formula, space group, case, theory, remark, result
one Nb atom on free-standing monolayer h-BN with a six-atom hole (one ring) whose 6 rim atoms each carry one H, -, where it lands, r2SCAN+rVV10, -, Bader charge of Nb 0.78 e; site-projected moment of Nb (Hirshfeld scheme) 2.49 μ_B; net spin moment 3 μ_B; nearest-neighbor Nb–H distance 1.89 Å; nearest-neighbor Nb–N distance 2.27 Å; nearest-neighbor Nb–B distance 2.38 Å
Nb adatom on free-standing 1L 1H-MoS2 with one top-face S atom exchanged for O, -, where the adatom comes to rest after approaching the upper face, r2SCAN+rVV10, -, Bader charge of Nb 1.38 e; site-projected moment of Nb (Hirshfeld scheme) 1.50 μ_B; net spin moment 3 μ_B; nearest-neighbor Nb–O distance 1.87 Å; nearest-neighbor Nb–S distance 2.46 Å; nearest-neighbor Nb–Mo distance 2.58 Å
Al3 Sc1, Pm-3m, "Nb substituting for Sc at the (111) antiphase boundary, R = 1/2[1-10]", r2SCAN (VASP), -, Bader charge of Nb at the site nearest the fault plane -0.4 e; d_min(Nb–Al) at the site closest to the fault plane 2.725 Å; Nb off-site displacement (site nearest the fault plane) 0.08 Å; Bader charge on Nb in the bulk-like region far from the fault -0.3 e; shortest nearest-neighbour distance d(Nb–Al) at a site remote from the fault 2.859 Å; Nb off-site displacement (far from the fault plane) 0.01 Å
gaseous niobium pentafluoride (NbF5), -, "Nb atom (bonded to 5 F), free gas-phase molecule", r2SCAN on r2SCAN+rVV10 geometries, -, Nb Bader charge (ground state) 3.04 e; atoms-in-molecules (AIM) charge on Nb with the core vacancy present and its charge counted 3.00 e
Ag, Fm-3m, Nb substituting for Ag at the unstable stacking fault for 1/6[11-2] slip on (111), DFT-r2SCAN, -, "Bader charge of Nb at the site nearest the fault plane 1.07 e; dNN(Nb), site closest to fault plane 2.849 Å; Bader charge on Nb in the bulk-like region far from the fault 1.08 e; shortest interatomic distance to Nb at a site far from the fault 2.908 Å; defect relaxation volume away from the fault, in the bulk-like region 1.8 Å3"
substitutional Nb on the Ta site in amorphous Ta36Si14N50, -, site-averaged, DFT-r2SCAN, a learned potential made the glass, Bader charge of Nb 1.66 e; volume of the Bader basin of Nb 11.8 Å3; magnetic moment on Nb 0.0 μ_B; nearest-neighbor distance of Nb 2.08 Å
bare Rh(111), -, "Nb atom (in Cl4Nb; bonded to 4 Cl, and to 3 Rh of the surface) of reacted NbCl5 (split into Cl4Nb (on Rh) and Cl (on Rh)), coverage 1.01 per nm²", r2SCAN on r2SCAN+rVV10 geometries, other products may be lower, Nb Bader charge (ground state) 1.90 e; atoms-in-molecules (AIM) charge on Nb with the core vacancy present and its charge counted 1.49 e; Bader electron gain ΔN of the adsorbate in response to core ionization (overestimates the transferred charge) 1.23
an extra Nb atom in amorphous TiN, -, "relaxed from the largest voids, mean over sites", DFT-r2SCAN, a learned potential made the glass, Bader charge of Nb at the saddle point of the lowest-barrier hop 1.20 e; Nb Bader volume in the transition state for the lowest-barrier migration hop 15.2 Å3; Nb magmom at the transition state of the easiest hop 0.0 μ_B; distance from Nb to its nearest atom at the easiest hop's saddle 2.04 Å
Al1 Rh1, Pm-3m, "Nb substituting for Al at the (110) antiphase boundary, displacement vector 1/2[1-11], after lateral displacement from the ideal structure", DFT-r2SCAN, -, "Bader charge of Nb at the site nearest the fault plane 1.38 e; dNN(Nb), site closest to fault plane 2.534 Å; Bader charge on Nb in the bulk-like region far from the fault 1.45 e; shortest interatomic distance to Nb at a site far from the fault 2.608 Å; defect relaxation volume away from the fault, in the bulk-like region 7.6 Å3"
Nb_i in amorphous TaN, -, "atom relaxed after insertion at the largest voids, unweighted mean over sites", DFT-r2SCAN, a learned potential made the glass, Bader charge of Nb at the saddle point of the lowest-barrier hop 1.38 e; Nb Bader volume in the transition state for the lowest-barrier migration hop 13.5 Å3; Nb magmom at the transition state of the easiest hop 0.0 μ_B; distance from Nb to its nearest atom at the easiest hop's saddle 2.03 Å
"one niobium atom on an unsupported, defect-free monolayer of GaS", -, at its final position after adsorption, r2SCAN+rVV10, -, Bader charge of Nb 0.64 e; site-projected moment of Nb (Hirshfeld scheme) 3.71 μ_B; net spin moment 5 μ_B; nearest-neighbor Nb–S distance 2.49 Å
a-SiO2 functionalized with OH at 4.1 groups/nm², -, "Nb atom (bonded to 5 Cl, and to O of the surface) of intact adsorbed NbCl5, adsorbed at an areal density of 0.69/nm²", r2SCAN on r2SCAN+rVV10 geometries, "one small patch, and a learned potential made the glass; the surface is metastable, as it has a lower form", Nb Bader charge (ground state) 2.46 e; atoms-in-molecules (AIM) charge on Nb with the core vacancy present and its charge counted 2.21 e; Bader electron gain ΔN of the adsorbate in response to core ionization (overestimates the transferred charge) 0.13